Calculated properties

* ordered W$_{0.5}$Mo$_{0.5}$Co$_{3}$ in P$\bar{6}$m2, No. 187: WC density of electronic states g(E) within roughly 0.2 eV on either side of the Fermi level 0.897 states/eV per atom, spin polarisation in the vicinity of the Fermi level -1.66 %, largest atomic spin magnetic moment 0.246 μB
* LaI$_{2}$, isolated sheet, strained +1.6% along both in-plane axes: PBEsol density of electronic states g(E) within roughly 0.2 eV on either side of the Fermi level 0.394 states/eV per atom, strain energy per atom 5.525 meV atom⁻¹, average in-plane stress (tensile positive) 1.089 N/m